First-principles data

## alpha-Zr2O(PO4)2 [C2/m]
r2SCAN results
energy of formation: -3.1 eV per atom

## Rb$_3$Rh$_2$Br$_9$ [P6$_3$/mmc]
r2SCAN+rVV10 results
energy of formation: -1.2 eV per atom

## NiFeN [P4/mmm]
r2SCAN results
energy of formation: 0.0 eV per atom

## SrSb2O4 [C2/m]
r2SCAN+rVV10 results
energy of formation: -2.1 eV per atom

## Ca2Cr2O5 [Ima2]
r2SCAN+U results
energy of formation: -2.7 eV per atom

## LaAs2 [Cc]
r2SCAN results
energy of formation: -1.2 eV per atom

## Sc$_3$FeC$_4$ [Immm]
r2SCAN results
energy of formation: -0.5 eV per atom

## TlLaSnBr$_6$ [P$\bar{3}$1c]
r2SCAN+rVV10 results
energy of formation: -1.4 eV per atom

## Nd$_2$AlO$_3$N [I4mm]
r2SCAN results
energy of formation: -3.0 eV per atom

## CoPSe (cobalt phosphoselenide) [Pbca]
r2SCAN results
energy of formation: -0.5 eV per atom

## CuRh2O4 [I41/amd]
r2SCAN results
energy of formation: -0.9 eV per atom

## ordered HfSe$_{1.5}$S$_{1.5}$ [Pm]
r2SCAN+rVV10 results
energy of formation: -1.2 eV per atom

## SrMg$_2$P$_2$ [P$\bar{3}$m1]
r2SCAN results
energy of formation: -1.2 eV per atom

## BiMn2O5 [Pbam]
r2SCAN+U results
energy of formation: -1.8 eV per atom

## Rb$_3$KRe$_2$O$_9$ [P6$_3$/mmc]
r2SCAN results
energy of formation: -2.0 eV per atom

## PtIn$_8$O$_8$ [Fm$\bar{3}$m]
r2SCAN results
energy of formation: -1.6 eV per atom

## CrWO$_3$ [P2$_1$/c]
r2SCAN+U results
energy of formation: -1.8 eV per atom

## NpRh$_3$ [Pm$\bar{3}$m]
r2SCAN results
energy of formation: -0.6 eV per atom

## SrCeN$_2$ [R$\bar{3}$m]
r2SCAN results
energy of formation: -1.4 eV per atom

## Rb3Sc3ThTe8 [R-3m]
r2SCAN+rVV10 results
energy of formation: -1.5 eV per atom

## tetragonal yttrium disilicide
r2SCAN results
energy of formation: -0.6 eV per atom

## Na$_3$PaF$_8$ (sodium octafluoroprotactinate(V)) [I4/mmm]
r2SCAN results
energy of formation: -3.6 eV per atom

## Na$_2$Dy$_2$B$_2$TeO$_{10}$ [P2$_1$/c]
r2SCAN results
energy of formation: -2.7 eV per atom

## CuSO$_4$·H$_2$O [P$\bar{1}$]
r2SCAN results
energy of formation: -1.2 eV per atom
measured: formation enthalpy = -1085.8 kJ/mol for CuSO4(H2O)

## CeHf$_3$O$_8$ [P1]
r2SCAN results
energy of formation: -3.7 eV per atom

## BiCdS2Br [C2/m]
r2SCAN results
energy of formation: -0.7 eV per atom

## Ag$_2$HgGeS$_4$ [Pc]
r2SCAN results
energy of formation: -0.3 eV per atom

## BaCoF6 [C2/m]
r2SCAN+U results
energy of formation: -2.8 eV per atom

## MoSe$_2$ (molybdenum diselenide) [P$\bar{6}$m2]
r2SCAN+rVV10 results
energy of formation: -0.7 eV per atom
measured: MoSe2 (P63/mmc): formation enthalpy = -234.4 kJ/mol (298 K, fluorine combustion calorimetry)

## Na2UBr6 [P-3m1]
r2SCAN+U results
energy of formation: -1.7 eV per atom

## PdRhO$_2$ delafossite
r2SCAN results
energy of formation: -0.7 eV per atom

## SrP$_3$ [C2/m]
r2SCAN results
energy of formation: -0.8 eV per atom